First-principles data

compound	space group	system	method	remark	result
Pb2ZrTiO6	P4/mbm	-	PBEsol	-	average volume per atom 13.0 Å^3/atom
antiperovskite Sr3SnO	Pm-3m	-	MACE-MPA-0 (machine-learned potential)	-	average volume per atom 27.5 Å^3/atom
Mg2Ti3O8	P63mc	on the lattice of Mg2Zr3O8	r2SCAN+rVV10	doubtful	mh* (harmonic average over directions) 6.555 m_0
Al4P3Sb	Amm2	-	WC	-	mh* (harmonic average over directions) 0.255 m_0